Calculated properties

Calculations on hexagonal-diamond Ge (P6₃/mmc, #194) (P = 1.5 GPa) with GFN1-xTB (tight binding) yield a ΔH relative to the diamond-cubic phase of 4.760 meV atom⁻¹.